Computed values

Crystal  Symmetry  Case  Method  Remark  Result
trigonal BaPtTeO₆  P312  -  optPBE-vdW  -  calculated band gap 2.27 eV
trigonal KMnSbI₆  P312  (112̄0) slab, thickness t = 11.3 Å  r2SCAN+rVV10  doubtful: the result may have an error that comes from the set-up or the analysis  highest spin magnetic moment among all atomic sites 4.598 μB